Cs3RbAu7Sn2 (space group R3m) | DFT (PBEsol) | density of states within about 0.4 eV of the Fermi level: 0.261 states/eV per atom | energy of mixing from Cs4Au7Sn2 and Rb4Au7Sn2 in the R-3m structure: 1.604 meV/atom
Sn₃SiGe₄ (space group P4̄3m), neutral silicon-on-tin antisite, 32 atoms/cell | rev-vdW-DF2 | density of states within about 0.4 eV of the Fermi level: 0.069 states/eV per atom
HfMoSe₃Te (space group P3m1), neutral tellurium-on-hafnium antisite, 24 atoms/cell | SCAN | density of states within about 0.4 eV of the Fermi level: 0.285 states/eV per atom
HfTaC₂ (space group R3̄m) | DFT (PBE) | density of states within about 0.4 eV of the Fermi level: 0.262 states/eV per atom
MnCoGa2 (space group I4/mmm), neutral Ga-on-Mn antisite, 32-atom cell | DFT (PBEsol) | density of states within about 0.4 eV of the Fermi level: 0.646 states/eV per atom | spin polarisation near the Fermi level: -1.44 % | net spin moment of the cell: 2.449 μB | largest spin moment on one atom: 2.501 μB
Ti₂N (space group Fddd) | SCAN | density of states within about 0.4 eV of the Fermi level: 0.441 states/eV per atom
Sr₂Pd₄As₂SbP (space group P4mm) | DFT (PBEsol) | density of states within about 0.4 eV of the Fermi level: 0.407 states/eV per atom
NiAs-type NiBi | DFT (LDA) | density of states within about 0.4 eV of the Fermi level: 0.663 states/eV per atom
LiRuSn4 (space group I4/mcm), neutral Li-on-Ru antisite, 24-atom cell | DFT (PBE) | density of states within about 0.4 eV of the Fermi level: 0.354 states/eV per atom
HfNbS₄ (space group P3̄m1), neutral vacancy on the niobium sublattice, 24 atoms/cell | PBE+D3(BJ) | density of states within about 0.4 eV of the Fermi level: 0.248 states/eV per atom
GeSi₅C₅Sn (space group P3m1), substitutional boron on the carbon site (site 2 of 5), doped with 20% boron | DFT (LDA) | density of states within about 0.4 eV of the Fermi level: 0.164 states/eV per atom
Zr2CN (space group R-3m), B substituting for C, 14.3% B | DFT (PBE) | density of states within about 0.4 eV of the Fermi level: 0.251 states/eV per atom
MoFe2B4 (space group Immm) | DFT (PBEsol) | density of states within about 0.4 eV of the Fermi level: 0.541 states/eV per atom | spin polarisation near the Fermi level: -48.55 % | largest spin moment on one atom: 0.658 μB
InAlAsSb (space group R3m), substitutional silicon on the arsenic site, doped with 14.3% silicon | DFT (LDA) | density of states within about 0.4 eV of the Fermi level: 0.429 states/eV per atom
AlB2-type ThAl₂ | DFT (PBEsol) | density of states within about 0.4 eV of the Fermi level: 0.376 states/eV per atom
B2 IrAl (space group Pm-3m) | DFT (PBEsol) (remark: doubtful) | density of states within about 0.4 eV of the Fermi level: 0.256 states/eV per atom
Cr₅Te₈ (space group C2/m), substitutional iron on the chromium site (7-fold site), substitution level 1/10 | DFT (LDA) | density of states within about 0.4 eV of the Fermi level: 0.570 states/eV per atom | spin polarisation near the Fermi level: 8.30 % | net spin moment of the cell: 13.37 μB | largest spin moment on one atom: 2.564 μB
Si₂CGe (space group P3m1), substitutional boron on the carbon site (site 2 of 2), substitution level 1/8 | DFT (LDA) | density of states within about 0.4 eV of the Fermi level: 0.110 states/eV per atom
PtSeTe (space group P3m1), neutral vacancy on the selenium sublattice, 27 atoms/cell | optB88-vdW | density of states within about 0.4 eV of the Fermi level: 0.363 states/eV per atom
pyrite CuS₂ | DFT (LDA) | density of states within about 0.4 eV of the Fermi level: 0.458 states/eV per atom
Hf3Zr (space group Pmm2) | DFT (PBEsol) | density of states within about 0.4 eV of the Fermi level: 0.938 states/eV per atom
tetragonal WSi₂ (space group I4/mmm) | DFT (PBE) | density of states within about 0.4 eV of the Fermi level: 0.136 states/eV per atom
TlPb (space group R3̄m), substitutional gallium on the thallium site, doped with 12.5% gallium | optB88-vdW | density of states within about 0.4 eV of the Fermi level: 0.517 states/eV per atom
Au2PbP2 (space group Cmcm) | r2SCAN+rVV10 | density of states within about 0.4 eV of the Fermi level: 0.311 states/eV per atom
Ta₂NbN₃ (space group P6̄), substitutional bismuth on the tantalum site (3-fold site), doped with 25% bismuth | DFT (PBE) | density of states within about 0.4 eV of the Fermi level: 0.251 states/eV per atom
C15 TiCo₂ | DFT (PBEsol) | density of states within about 0.4 eV of the Fermi level: 1.388 states/eV per atom
L12 Pd₃Pt | DFT (PBE) (remark: doubtful) | density of states within about 0.4 eV of the Fermi level: 1.602 states/eV per atom
WMoGeSi3 (space group P4mm) | DFT (PBE) | density of states within about 0.4 eV of the Fermi level: 0.175 states/eV per atom
Zr₆CN₃ (space group R3), neutral vacancy on the nitrogen sublattice (site 2 of 3), 30 atoms/cell | DFT (LDA) | density of states within about 0.4 eV of the Fermi level: 0.606 states/eV per atom
SnTe₂ (space group I4₁/amd), neutral vacancy on the tin sublattice, 24 atoms/cell | DFT (PBEsol) | density of states within about 0.4 eV of the Fermi level: 0.513 states/eV per atom
Ca₂InN (space group P2₁/m), substitutional oxygen on the nitrogen site, substitution level 1/8 | DFT (PBE) | density of states within about 0.4 eV of the Fermi level: 0.242 states/eV per atom
RuCuAl₂ (space group Amm2), neutral vacancy on the ruthenium sublattice (next to 8 Al, 1 Cu and 5 Ru), 24 atoms/cell | DFT (PBE) | density of states within about 0.4 eV of the Fermi level: 0.322 states/eV per atom